DFT results

We ran PBEsol on CdHg3Mg2O6 [P1] and found that its excess enthalpy over a mechanical mixture of Cmc21 Hg2MgO3 and Cmc21 Cd2MgO3 is -0.773 meV/atom.

When CdHgMgO3 [Cc] is calculated with PBEsol, the excess enthalpy over a mechanical mixture of Cmc21 Hg2MgO3 and Cmc21 Cd2MgO3 is -2.119 meV/atom.

We ran HSE12 on Cd3HgMg2O6 [P1] (remark: doubtful: it includes the strain energy of another functional's geometry) and found that its excess enthalpy over a mechanical mixture of Cmc21 Hg2MgO3 and Cmc21 Cd2MgO3 is -1.268 meV/atom.